## Fe (space group Im-3m), C diffusing interstitially, ferromagnetic state
PBEsol on rescaled RPBE geometries results
remark: the same calculation in RPBE missed its lab check on diffusivities
activation barrier for 3D migration neglecting zero-point vibrational energy: 0.82 eV
activation energy for three-dimensional migration including RPBE zero-point energy: 0.79 eV

## V (space group Im-3m), H diffusing interstitially
PBEsol on rescaled r2SCAN geometries results
remark: the same calculation in r2SCAN missed its lab check on activation energies; run without spin, though r2SCAN would give the crystal moments
activation barrier for 3D migration neglecting zero-point vibrational energy: 0.10 eV
energy barrier to diffusion in 3D with zero-point vibrational energy from r2SCAN: 0.04 eV

## CoAl (space group Pm-3m), O migration by the interstitial mechanism
r2SCAN+rVV10 on rescaled r2SCAN geometries results
remark: not checked against measurements; run without spin, though r2SCAN would give the crystal moments; the barrier differs much at the rougher settings that chose the path
activation barrier for 3D migration neglecting zero-point vibrational energy: 0.46 eV
energy barrier to diffusion in 3D with zero-point vibrational energy from r2SCAN: 0.46 eV

## Co (space group P63/mmc), B diffusing interstitially, ferromagnetic state
RPBE results
remark: this method missed its lab check on diffusivities
activation barrier for 3D migration neglecting zero-point vibrational energy: 1.24 eV
zero-point-corrected energy barrier to three-dimensional migration: 1.20 eV

## CuAl2 (space group I4/mcm), P diffusing interstitially
RPBE on rescaled r2SCAN geometries results
remark: not checked against measurements
activation barrier for 3D migration neglecting zero-point vibrational energy: 1.28 eV
energy barrier to diffusion in 3D with zero-point vibrational energy from r2SCAN: 1.26 eV

## Ru (space group P63/mmc), P diffusing interstitially
r2SCAN results
remark: not checked against measurements; the small cell strains the interstitial, raising its energy; the small cell strains the saddle, raising its energy
activation barrier for 3D migration neglecting zero-point vibrational energy: 1.02 eV
zero-point-corrected energy barrier to three-dimensional migration: 0.99 eV

## Mo2C (space group Pbcn), H migration by the interstitial mechanism
PBEsol on rescaled r2SCAN geometries results
remark: not checked against measurements
activation barrier for 3D migration neglecting zero-point vibrational energy: 1.08 eV
energy barrier to diffusion in 3D with zero-point vibrational energy from r2SCAN: 1.15 eV

## IrSi (space group Pnma), H migration by the interstitial mechanism
PBEsol on rescaled r2SCAN geometries results
remark: not checked against measurements
activation barrier for 3D migration neglecting zero-point vibrational energy: 0.44 eV
energy barrier to diffusion in 3D with zero-point vibrational energy from r2SCAN: 0.49 eV

## RhSi (space group Pnma), H diffusing interstitially
r2SCAN results
remark: not checked against measurements
activation barrier for 3D migration neglecting zero-point vibrational energy: 0.46 eV
zero-point-corrected energy barrier to three-dimensional migration: 0.47 eV

## Ti (space group P63/mmc), N diffusing interstitially
r2SCAN results
remark: this method missed its lab check on diffusivities
activation barrier for 3D migration neglecting zero-point vibrational energy: 2.51 eV
zero-point-corrected energy barrier to three-dimensional migration: 2.47 eV

## Ti2AlN (space group P63/mmc), H diffusing interstitially
r2SCAN+rVV10 on rescaled r2SCAN geometries results
remark: not checked against measurements
activation barrier for 3D migration neglecting zero-point vibrational energy: 3.01 eV
energy barrier to diffusion in 3D with zero-point vibrational energy from r2SCAN: 3.09 eV

## NiAl (space group Pm-3m), Cl diffusing interstitially
r2SCAN results
remark: not checked against measurements; the small cell strains the interstitial, raising its energy; the small cell strains the saddle, raising its energy
activation barrier for 3D migration neglecting zero-point vibrational energy: 0.28 eV
zero-point-corrected energy barrier to three-dimensional migration: 0.26 eV

## Ta (space group Im-3m), O diffusing interstitially
PBEsol on rescaled r2SCAN geometries results
remark: the same calculation in r2SCAN missed its lab check on diffusivities
activation barrier for 3D migration neglecting zero-point vibrational energy: 1.00 eV
energy barrier to diffusion in 3D with zero-point vibrational energy from r2SCAN: 0.98 eV

## ScAl (space group Pm-3m), Cl diffusing interstitially
PBEsol on rescaled r2SCAN geometries results
remark: not checked against measurements
activation barrier for 3D migration neglecting zero-point vibrational energy: 1.34 eV
energy barrier to diffusion in 3D with zero-point vibrational energy from r2SCAN: 1.32 eV

## W (space group Pm-3n), O diffusing interstitially
r2SCAN results
remark: this method missed its lab check on diffusivities
activation barrier for 3D migration neglecting zero-point vibrational energy: 1.20 eV
zero-point-corrected energy barrier to three-dimensional migration: 1.17 eV

## Cu (space group Fm-3m), O diffusing interstitially
RPBE on rescaled r2SCAN geometries results
remark: the same calculation in r2SCAN missed its lab check on diffusivities
activation barrier for 3D migration neglecting zero-point vibrational energy: 0.45 eV
energy barrier to diffusion in 3D with zero-point vibrational energy from r2SCAN: 0.45 eV

## TiN (space group Fm-3m), H diffusing interstitially
RPBE on rescaled r2SCAN geometries results
remark: not checked against measurements
activation barrier for 3D migration neglecting zero-point vibrational energy: 0.36 eV
energy barrier to diffusion in 3D with zero-point vibrational energy from r2SCAN: 0.29 eV

## TiSi (space group Pnma), F diffusing interstitially
r2SCAN results
remark: not checked against measurements
activation barrier for 3D migration neglecting zero-point vibrational energy: 1.55 eV
zero-point-corrected energy barrier to three-dimensional migration: 1.54 eV

## Ru2Al3 (space group I4/mmm), F diffusing interstitially
r2SCAN+rVV10 on rescaled r2SCAN geometries results
remark: not checked against measurements; the barrier differs much at the rougher settings that chose the path
activation barrier for 3D migration neglecting zero-point vibrational energy: 2.27 eV
energy barrier to diffusion in 3D with zero-point vibrational energy from r2SCAN: 2.28 eV

## Pd (space group Fm-3m), H diffusing interstitially
RPBE on rescaled r2SCAN geometries results
remark: the same calculation in r2SCAN missed its lab check on activation energies; run without spin, though r2SCAN would give the crystal moments
activation barrier for 3D migration neglecting zero-point vibrational energy: 0.13 eV
energy barrier to diffusion in 3D with zero-point vibrational energy from r2SCAN: 0.24 eV

## TiAl (space group P4/mmm), O diffusing interstitially
RPBE on rescaled r2SCAN geometries results
remark: not checked against measurements; run without spin, though r2SCAN would give the crystal moments; a lower path may have been missed; reaching this path from the most stable site may cost more
activation barrier for 3D migration neglecting zero-point vibrational energy: 1.20 eV
energy barrier to diffusion in 3D with zero-point vibrational energy from r2SCAN: 1.18 eV

## Ni2Al3 (space group P-3m1), O migration by the interstitial mechanism
RPBE on rescaled r2SCAN geometries results
remark: not checked against measurements; a lower path may have been missed; reaching this path from the most stable site may cost more
activation barrier for 3D migration neglecting zero-point vibrational energy: 3.06 eV
energy barrier to diffusion in 3D with zero-point vibrational energy from r2SCAN: 3.07 eV

## Os (space group P63/mmc), H diffusing interstitially
PBEsol on rescaled r2SCAN geometries results
remark: the same calculation in r2SCAN missed its lab check on activation energies
activation barrier for 3D migration neglecting zero-point vibrational energy: 0.79 eV
energy barrier to diffusion in 3D with zero-point vibrational energy from r2SCAN: 0.86 eV

## Rh (space group Fm-3m), O migration by the interstitial mechanism
RPBE on rescaled r2SCAN geometries results
remark: the same calculation in r2SCAN missed its lab check on diffusivities
activation barrier for 3D migration neglecting zero-point vibrational energy: 1.37 eV
energy barrier to diffusion in 3D with zero-point vibrational energy from r2SCAN: 1.33 eV